Computed values

crystal & symmetry & case & functional & remark & result \\
\hline
Sn3SiO8 & R-3 & - & LAK & doubtful: the k-points may have missed a band edge, or a crossing of bands & hole mass (harmonic mean over directions) 3.280 m_e \\
GaVC2 & Cm & +4.5% biaxial strain in the (001) plane & HSEsol & - & calculated smallest direct gap 1.140 eV \\
NiPtAg$_{2}$Ru$_{4}$ & #123 & on the lattice of NiPtAg2Cu4 & DFT-PBE & - & density of states within about 0.4 eV of the Fermi level 1.274 states/eV per atom \\
Y3TaO7 & Cmcm & at 4 GPa & HSE06@PBE & - & calculated smallest direct gap 5.438 eV \\
DyLaRu6C4 & P6/mmm & +1.2% biaxial strain in the (11-20) plane & DFT-PBE & - & density of states within about 0.4 eV of the Fermi level 0.724 states/eV per atom; spin polarisation near the Fermi level -40.66 %; largest spin moment on one atom 4.703 μB; mean in-plane stress, positive in tension 5.508 GPa \\
perovskite-type Sc$_{3}$InB & - & at 3 GPa & LAK & - & density of states within about 0.2 eV of the Fermi level 0.841 states/eV per atom \\
TiNbO$_{4}$ & #65 & - & MACE-MPA-0 (machine-learned potential) & - & volume 12 Å³ per atom \\
RuCoMnNi & Pmmm & - & DFT-PBEsol & - & net magnetic moment 0.5 μB per atom \\